Computed values

Ti3VSi8 (Cm)
functional: DFT-r2SCAN
ΔH<sub>f</sub>: -0.5 eV atom⁻¹

ZrSn<sub>2</sub>STe<sub>4</sub>Se, sheet
functional: DFT-PBEsol
ΔH<sub>f</sub>: -0.4 eV atom⁻¹

ZrCSi<sub>2</sub>Te<sub>8</sub> (#156)
functional: PBE+D3(BJ)
ΔH<sub>f</sub>: 0.7 eV atom⁻¹

27R-SiC (#160)
functional: DFT-r2SCAN
ΔH<sub>f</sub>: -0.4 eV atom⁻¹
experiment: SiC (3C, F-43m): formation enthalpy = -66.9 kJ/mol (300 K)

InB<sub>5</sub>N<sub>3</sub>Sb<sub>3</sub> (#5)
functional: PET-MAD-S 1.6+D3(BJ) (machine-learned potential)
ΔH<sub>f</sub>: 0.2 eV atom⁻¹

RbLiNb2O6 (R3)
functional: DFT-PBE
ΔH<sub>f</sub>: -2.6 eV atom⁻¹

yttrium scandium aluminum arsenide YScAl<sub>2</sub>As<sub>4</sub> (#166)
functional: DFT-PBEsol
ΔH<sub>f</sub>: -0.8 eV atom⁻¹

strontium zirconium titanium oxide Sr<sub>2</sub>ZrTiO<sub>6</sub> (#87)
functional: DFT-PBE
ΔH<sub>f</sub>: -3.2 eV atom⁻¹

YGaSn (P-62m)
functional: DFT-PBEsol
ΔH<sub>f</sub>: -0.6 eV atom⁻¹

Ge3ZrSn2O9 (P-3m1)
functional: DFT-PBEsol
remark: doubtful: it includes the strain energy of another functional's geometry
ΔH<sub>f</sub>: -1.6 eV atom⁻¹

Ca2Si2AsP2Br3 (Cm)
functional: DFT (LDA)
remark: doubtful: it includes the strain energy of another functional's geometry
ΔH<sub>f</sub>: -0.8 eV atom⁻¹

GeHfO<sub>4</sub> (#187)
functional: DFT-PBEsol
ΔH<sub>f</sub>: -2.4 eV atom⁻¹